| compound | symmetry | theory | remark | net spin moment [μ_B/atom] |
|---|---|---|---|---|
| orthorhombic Ir3Ce2Si5 | Ibam, no. 72 | r2SCAN meta-GGA | - | 0.00 |
| tetragonal Mn4CsAsN2 | P4/mmm, no. 123 | r2SCAN meta-GGA | - | 0.00 |
| monoclinic WCa2SrO6 | Pc, no. 7 | r2SCAN meta-GGA | - | 0.00 |
| Ba12Cl5F19 | P-62m | r2SCAN meta-GGA | - | 0.00 |
| monoclinic BeKF3 | P21, no. 4 | r2SCAN+rVV10 | - | 0.00 |
| Tl2Cu2HfTe4 | P42/mcm | r2SCAN+rVV10 | - | 0.00 |
| Li2GaBSe4 | I-4 | HSE06 hybrid DFT | - | 0.00 |
| tetragonal Ni2K5F12 | P4/m, no. 83 | r2SCAN+U | the magnetic order is undecided | 0.00 |
| monoclinic AgO | - | DFT (PBE) | - | 0.00 |
| ThCuSn | I41md | DFT (PBE) | - | 0.00 |
| trigonal Al2Ni3V | P-3m1, no. 164 | r2SCAN meta-GGA | - | 0.00 |
| Mn2P3 | Pcca | r2SCAN meta-GGA | the magnetic order is undecided | 0.00 |